Task: estimate the r2SCAN+rVV10 result for one Ni atom on a free-standing graphene membrane with an O-substituted one-ring nanopore (6 C atoms missing, 6 rim atoms replaced by O) (where it lands) (remark: this method missed its lab check).
Answer: distance from the sheet's mid-plane 1.84 Å

Task: estimate the LDA result for the 8-formula-unit SrTiO3 perovskite supercell with 4 Ba substituted for Sr (one quasi-random cell, (001) film at -1% biaxial strain, space group P42mc, pseudocubic axes a ≤ b, single domain at 0 K and fixed strain) (remark: the same calculation in r2SCAN+rVV10 missed its lab check; for one orientation of the dopants; the cell is polar, so this may be a frozen ferroelectric's response; omits the quantum motion that keeps real SrTiO3 non-polar).
Answer: permittivity between fields of ±1 MV/cm (normal to the film) 59.7, polarization induced by 1 MV/cm (normal to the film, in the stiffer sense) 4.15 μC/cm² and energy density stored at 1 MV/cm (normal to the film, in the stiffer sense) 1.96 J/cm³

Task: estimate the scalar-relativistic CCSD(T) result for an isolated pair of neutral Pd and Ag atoms (lowest electronic state found, relative to the separate atoms) (remark: not checked against measurements).
Answer: interaction energy (1.8 Å apart) 5.979 eV and interaction energy (2 Å apart) 1.584 eV

Q: What does CCSD(T)//ωB97X-D3(BJ) give for the gas-phase dissociative electron attachment e⁻ + SiMe3(NHSiMe3) → SiMe3⁻ + NHSiMe3 (remark: not checked against measurements)?
A: The thermochemical threshold energy at 0 K is 4.10 eV.